OFR2 run on Mn2PtNi3 (P4/mmm, no. 123) finished: magnetic moment = 1.34 Bohr magnetons per atom
r²SCAN run on FeRhPt (I4mm, no. 107) (remark: not the ground state) finished: magnetic moment = 1.49 Bohr magnetons per atom
GGA-PBEsol run on Cu3Au-type Ni3Mn finished: magnetic moment = 1.13 Bohr magnetons per atom; vs lab value: saturation moment per atom = 1.1 μB (Cu3Au(L1_2) type, ordered, extrapolated to 0 K, highest reported value)
GGA-PBEsol run on Ni3Au (C2/m, no. 12) finished: magnetic moment = 0.40 Bohr magnetons per atom; vs lab value: Ni0.75Au0.25 (alloy, Fm-3m): saturation moment per atom = 0.32 μB (quenched solid solution, from saturation magnetisation extrapolated to 0 K)
r²SCAN run on FeCo2Ni2 (P4/m, no. 83), (1,1) superlattice finished: magnetic moment = 1.54 Bohr magnetons per atom
HSE12s run on Fe2CoNi4W (P4/mmm), 1 + 1 superlattice finished: magnetic moment = 1.39 Bohr magnetons per atom
HSE run on rutile-type CuF2 (P4_2/mnm, no. 136) finished: magnetic moment = 0.33 Bohr magnetons per atom
r²SCAN run on GdH3 (P6_3/mmc, no. 194) finished: magnetic moment = 1.75 Bohr magnetons per atom
vdW-DF2 run on MnPd2Pt2Ni3 (P4/nmm, no. 129), (2,2) superlattice finished: magnetic moment = 0.76 Bohr magnetons per atom
r²SCAN run on Cu3Ni3Li2 (R-3m), 2 + 2 superlattice finished: magnetic moment = 0.17 Bohr magnetons per atom
PBEsol+SOC run on ScTiAu2 (Pmm2, no. 25), (1,1) superlattice finished: magnetic moment = 0.13 Bohr magnetons per atom
HSE run on Sc4Mn4Si3Ge (Pm) finished: magnetic moment = 1.25 Bohr magnetons per atom